Simulation summary

With scalar-relativistic PBE0, we obtain for a single gas-phase pair of neutral Ga and Pt atoms (lowest electronic state found, classical scattering by the repulsive part of the potential, by centre-of-mass energy) (remark: not checked against measurements) a momentum-transfer cross section (at 100 eV) of 4.60 Å², a momentum-transfer cross section (at 300 eV) of 3.00 Å², a momentum-transfer cross section (at 1000 eV) of 1.70 Å² and a momentum-transfer cross section (at 3000 eV) of 0.953 Å².